rev-vdW-DF2 run on Al(CH3)2F on the mixed aluminum/iridium-terminated IrAl (110) surface finished: shortest bond from adsorbate Al to surface Ir = 2.47 Å, shortest bond from adsorbate Al to surface Al = 2.75 Å, shortest bond from adsorbate C to surface Ir = 2.23 Å, shortest bond from adsorbate F to surface Al = 1.91 Å, longest Al-C bond length within the adsorbate = 2.43 Å, Al-F bond length within the adsorbate = 1.83 Å